{"compound": "non-crystalline In₂O₃", "system": "O atom (bonded to 4 In at 2.10 to 2.26 Å), sample 5, generated by quenching, no defect introduced", "method": "r²SCAN", "remark": "such values missed their lab check; a learned potential made the glass", "¹⁷O quadrupolar coupling constant C_Q [MHz]": -1.20, "EFG asymmetry parameter η": 0.62}
{"compound": "rutile tin dioxide", "space_group": "No. 136", "system": "complex formed by a N-on-O substitution and a N-on-O substitution (N(O)–N(O)), charge -1, spin 1/2, about Cs symmetry, nucleus: Sn with 6 O at 2.04 to 2.07 Å, 4.7 Å from the atom with the most spin", "method": "DD-PBE0 on HSE06 geometries", "remark": "the isotropic part lacks core polarization", "isotropic ¹¹⁹Sn hyperfine coupling constant A_iso [MHz]": 22.2, "A_dip(¹¹⁹Sn) (A∥ = A_iso + 2A_dip) [MHz]": 0.60}
{"compound": "zinc-blende AlP", "space_group": "F-43m", "system": "Bi on Al's site", "method": "r²SCAN with HSE06 band edges", "remark": "such peaks were too low in GaN", "luminescence peak if a centre of charge 0 captures a hole radiatively [eV]": 1.14}
{"compound": "atomic F on the Al-terminated γ-TiAl(110) surface", "system": "indices of the four-atom cell, the most weakly bound atom of an adsorbed layer of 4.4 F atoms/nm² (3 per cell), with the others left on the surface, most stable site", "method": "rev-vdW-DF2", "lowest of the three vibrational frequencies of F (host atoms fixed) [cm⁻¹]": 173, "F vib. freq. (fixed host, 2nd highest of 3 modes) [cm⁻¹]": 261, "largest of the three fluorine vibration frequencies in the rigid-lattice approximation [cm⁻¹]": 376}
{"compound": "LiF (bulk)", "space_group": "Fm-3m", "system": "etch reaction LiF(s) + Hdmae(g) → Li(dmae)(g) + HF(g) (dmae = 2-dimethylaminoethoxide)", "method": "r²SCAN+rVV10", "overall ΔE per removed atom [eV]": 3.35}
{"compound": "Si(100)-(2×1), with one H on each dimer atom", "system": "reaction Si-H* + SiMe3(NHSiMe3) → Si-NHSiMe3* + SiHMe3 (ligand's swap with surface hydrogen), 1.18 nm² cell", "method": "HSE06-D3(BJ)//r²SCAN+rVV10 with a ωB97M-V cluster correction", "remark": "not checked against measurements", "E(pre-reaction complex) − E(surface) − E(gas-phase reactant) [eV]": -0.61, "energy of reaction ΔEr (reactants and products both separated) [eV]": -0.10, "ΔE (separated reactants → adsorbed products, before desorption) [eV]": -0.55, "volatile by-product desorption energy [eV]": 0.46}
{"compound": "TiSi₂ (titanium disilicide)", "space_group": "No. 63", "system": "isolated [001] wire in vacuum, 0.78 nm in diameter,, Ti₄Si₈ per period, 12 atoms in total", "method": "r²SCAN", "remark": "not checked against measurements; magnetic here, unlike the bulk, perhaps spuriously", "energy per atom relative to the bulk crystal at 0 K [eV per atom]": 0.947, "excess energy normalized by the nominal surface area at 0 K [J m-2]": 2.08}
{"compound": "hydroxylated α-Al₂O₃(0001) with a bridging OH density of 15.3 nm⁻²", "system": "band of the rock of CH3 bonded to N (mixed with the bend of OH bonded to two Al; the 2nd highest in wavenumber of 3 such; 2 modes per cell) at the reacting site before the step O-H* + O-SiMe2(NMe2)* → (O)2SiMe2* + HNMe2 (earlier: SiMe2(NMe2)2 binds at O-H and loses NMe2 as HNMe2), 1.4 nm² per periodic cell", "method": "r²SCAN+rVV10", "remark": "such values missed their lab check in r2SCAN+rVV10", "lowest harmonic frequency in the band [cm⁻¹]": 1156, "harmonic vibrational frequency of the band's highest mode [cm⁻¹]": 1179}
{"compound": "Pb₂ZrTiO₆ (PZT 50/50)", "space_group": "No. 160", "system": "Ba-on-Ti substitution (Ba(Ti))", "method": "HSE", "remark": "this charge state isn't settled", "nearest-neighbour Ba–O distance, charge state 0 [angstrom]": 2.46, "off-center distance of the Ba dopant, charge state 0 [angstrom]": 0.72, "nearest-neighbour Ba–O distance, charge state -2 [angstrom]": 2.36, "off-center distance of the Ba dopant, charge state -2 [angstrom]": 0.38}
{"compound": "fluorinated (10-10)-oriented wurtzite ZnO, fluorine areal density 11.9×10¹⁴ cm⁻²", "system": "ligand transfer F* + SiHCl3 → Cl* + SiHFCl2, which hands Cl to a top Zn atom (originally bonded to 4 F and 1 O), 1.34 nm² slab cell", "method": "ωB97M-V//r²SCAN+rVV10", "remark": "not checked against measurements; the surface is metastable, as it has a lower form", "relative energy of the most stable bound configuration found, referenced to the separated reactants [eV]": -1.62}
{"compound": "HfO₂/SiO₂/Si₀.₅Ge₀.₅(001) (channel strained to Si)", "system": "model's 3 O atoms bonded to one Hf and one Si in the amorphous HfO2 in a stack", "method": "PBEsol on HSE06 geometries", "remark": "atoms' shifts narrowly missed their lab check; one small model of the interface; the alloy is an ordered stand-in; includes this model's interface dipole", "mean initial-state O 1s chemical shift referenced to the average binding energy in the interior of the amorphous SiO₂ on the upper channel surface [eV]": -0.55, "minimum initial-state O 1s core-level shift relative to the mean binding energy inside the amorphous SiO₂ on the top surface of the channel [eV]": -1.10, "initial-state shift of the oxygen 1s binding energy (highest value, relative to the mean inside the amorphous SiO₂ on the channel's upper face) [eV]": -0.12}
{"compound": "InF3(01-12)", "system": "reaction In(SCH3)3* → In vacancy + In(SCH3)3(g) at a top In atom (originally bonded to 6 F), 1.17 nm² cell", "method": "HSE06-D3(BJ)//r²SCAN+rVV10", "remark": "not checked against measurements; a state may be metastable", "energy to desorb the etch product [eV]": 3.89}
{"compound": "the aqueous cleavage of the Hf-O bond of Hf(OH)3-OTi(OH)3 (a cluster model of doped or mixed HfO2) by HF with H3O⁺", "system": "3 further explicit waters, etchant at 1 mol/L, its parts already together, an alternative to the lowest path found, a path on which the metal first binds the new group", "method": "LC-ωPBE-D3(BJ)/SMD//B3LYP-D4", "remark": "this method missed its lab check; the metal has fewer neighbors than in many solids, so may react far more easily than its film; the metal may hold too few waters; ωB97M-V's barriers on metals are below measured ones; forms with a further bridge, which can be much lower, were left out", "largest free energy barrier at 25 °C measured from the reactants or any preceding minimum [kJ/mol]": 73.5}
{"compound": "elementary step CH₃N(CH₃)CH₂CHN(CH₃)CH₃* → CH₃N(CH₃)CHCH₂* + N(CH₃)₂* over (Ni,Si)-terminated NiSi(010) indexed with b < a < c", "method": "r²SCAN+rVV10//rev-vdW-DF2", "remark": "the same calculation in rev-vdW-DF2 missed its lab check", "Ea from the adsorbed reactant [eV]": 1.34}
{"compound": "gaseous TaCl4(NiPr2)", "system": "name: tetrachloro(diisopropylamido)tantalum", "method": "binary-encounter-Bethe (BEB) theory on Hartree-Fock orbitals with an ωB97M-V threshold", "remark": "not checked against measurements", "maximum total EI cross section [Å²]": 32.4, "electron energy at the ionization cross section maximum [eV]": 76}
{"compound": "interstitial-type H defect near the interface of an orthorhombic HfO₂(100) layer on non-crystalline SiO₂", "system": "amorphous SiO₂ layer, 0.9 Å away from interface 1, bonded to 1 oxygen when the charge is +1 and to 1 silicon when it is -1", "method": "HSE", "remark": "one site in one model; this method missed its lab check", "position of the +1/-1 level above the valence-band top of orthorhombic HfO₂ [eV]": 4.01, "EC − ε(+1/-1) for orthorhombic HfO₂ [eV]": 2.02, "thermodynamic charge-state transition energy (+1/-1) measured from the valence band top of amorphous SiO₂ [eV]": 4.56, "E_CBM(a-SiO₂) − ε(+1/-1) [eV]": 2.91}